DFT results

When Ba$_{2}$Pt (Cmcm, orthorhombic) is calculated with DFT (PBE), the total magnetic moment per atom is 0.00 μB/atom.
When SrBiO2Cl (Cmcm) is calculated with r2SCAN+rVV10, the total magnetic moment per atom is 0.00 μB/atom.
When Ca$_{5}$Pt$_{3}$ (I4/mcm, tetragonal) is calculated with r2SCAN meta-GGA, the total magnetic moment per atom is 0.00 μB/atom.
We ran r2SCAN meta-GGA on ZrCuSi (Pnma) and found that its total magnetic moment per atom is 0.00 μB/atom.
We ran r2SCAN meta-GGA on HeY$_{3}$Zr$_{5}$C$_{7}$ (Pmmm, orthorhombic) and found that its total magnetic moment per atom is 0.00 μB/atom.
We ran HSE06+D3 on InGaTeO$_{6}$ (P4$_{2}$nm, tetragonal) and found that its total magnetic moment per atom is 0.00 μB/atom.
We ran r2SCAN meta-GGA on IrSi$_{2}$ (P4/mmm, tetragonal) and found that its total magnetic moment per atom is 0.15 μB/atom.
When Rb3Hg2Cl7 (I4/mmm) is calculated with r2SCAN+rVV10, the total magnetic moment per atom is 0.00 μB/atom.
When SrTa$_{2}$O$_{6}$ (P4/mmm, tetragonal) is calculated with r2SCAN meta-GGA, the total magnetic moment per atom is 0.00 μB/atom.
When RaAl2Ge2 (P-3m1) is calculated with r2SCAN meta-GGA, the total magnetic moment per atom is 0.00 μB/atom.
We ran r2SCAN meta-GGA on Ba$_{2}$MgSi$_{2}$ (Cmcm, orthorhombic) and found that its total magnetic moment per atom is 0.00 μB/atom.
We ran r2SCAN meta-GGA on Ni$_{4}$Sb (C2/m, monoclinic) (remark: the magnetic order is undecided) and found that its total magnetic moment per atom is 0.12 μB/atom.